| compound | case | theory | wave number within the harmonic approximation [cm⁻¹] |
|---|---|---|---|
| wurtzite aluminum nitride | pair made of silicon replacing aluminum and an aluminum vacancy (Si_Al–V_Al), charge -2, C1 symmetry, local vibrational mode: the only one, mainly a stretch of N-Si | PBEsol at r²SCAN's lattice | 973 |